Calculated properties

crystal; space group; method; result
hexagonal CoS; P6_3/m, #176; r2SCAN; "average QTAIM charge of Co 0.70 e; average QTAIM charge of S -0.70 e"
orthorhombic Ga4IrY; Cmcm, #63; r2SCAN; "abs. cross section per particle volume (small sphere in water, 400–700 nm) 13 μm²/μm³; abs. cross section per particle volume (small sphere in water, 700–1350 nm) 4.5 μm²/μm³"
rhombohedral Ga3CuPt2; R-3c, #167; r2SCAN; computed E_gap 0.00 eV
Fr3Ag2F9; P-3m1; HSE06; computed E_gap 2.91 eV
rhombohedral CrMn3Na4Se8; R-3m, #166; r2SCAN; "plasma frequency 1.89 eV; rms Fermi velocity ⟨v_F²⟩^(1/2) 3.04 ×10⁵ m/s; resistivity–mean free path product (ρλ) 44.1 ×10⁻¹⁶ Ω m²; lowest plasma frequency ω_p 1.45 eV; maximum plasma frequency 2.08 eV; product of bulk resistivity and mean free path (ρ_0λ) along the optimal axis 38.2 ×10⁻¹⁶ Ω m²"
triclinic Mo3MgS4; P-1, #2; r2SCAN shifted to the HSE06 gap; "refractive index in the long-wavelength limit 3.49; clamped-ion dielectric permittivity ε(∞) 12.2; refractive index n (λ = 589 nm) 4.40; zero-frequency electronic birefringence Δn(0) 0.181; optical anisotropy Δn (589 nm) 0.612; direct-transition absorption onset at α = 1 × 10⁴ cm⁻¹ 2.08 eV"
monoclinic Al2Ca3Ge4; C2/m, #12; r2SCAN; "plasma frequency 0.40 eV; rms Fermi velocity ⟨v_F²⟩^(1/2) 2.87 ×10⁵ m/s; resistivity–mean free path product (ρλ) 961 ×10⁻¹⁶ Ω m²; lowest plasma frequency ω_p 0.24 eV; maximum plasma frequency 0.50 eV; product of bulk resistivity and mean free path (ρ_0λ) along the optimal axis 668 ×10⁻¹⁶ Ω m²"
hexagonal In3Ce2Li; P6_3/mmc, #194; r2SCAN; E_f -0.52 eV atom⁻¹
triclinic C6H12N2O2S; P-1, #2; r2SCAN + spin-orbit coupling; electronic band gap at the r2SCAN+SOC level 4.03 eV
monoclinic Rh5RuV6; P2/m, #10; r2SCAN; "V 3d PDOS at E_F (states/eV/V atom) 0.79; Ru 4d PDOS at E_F (states/eV/Ru atom) 0.36; Rh 4d PDOS at E_F (states/eV/Rh atom) 0.33"
triclinic Zn2CuF8; P-1, #2; r2SCAN+rVV10; "main component V_zz of the EFG tensor at Cu -7.59 ×10²¹ V/m²; EFG asymmetry parameter η at the Cu site 0.89; magnitude of the Cu quadrupole coupling constant 40.4 MHz; highest Cu NQR frequency 22.7 MHz; main component V_zz of the EFG tensor at Zn -3.74 ×10²¹ V/m²; EFG asymmetry parameter η at the Zn site 0.69"
Ca4AcO(BO3)3; Cm; r2SCAN; average volume per atom 13.2 Å3/atom
monoclinic NpU2Rb3Se6; C2/m, #12; r2SCAN+rVV10; "U-site μ_spin magnitude (incl. SOC) 2.52 μ_B; Np-site μ_spin magnitude (incl. SOC) 3.63 μ_B"
monoclinic GaCuF6; C2/m, #12; r2SCAN+rVV10; electron effective mass m* 16.00 m_e
tetragonal AgPd6Sb; P4/mmm, #123; r2SCAN; (ρλ)_max (worst transport axis) 12.2 ×10⁻¹⁶ Ω m²
monoclinic Au4Pd2Hf; C2/m, #12; r2SCAN; "Hf–Pd nearest-neighbor distance 2.74 angstrom; Pd–Au nearest-neighbor distance 2.78 angstrom; nearest-neighbour Au–Au distance 2.80 angstrom"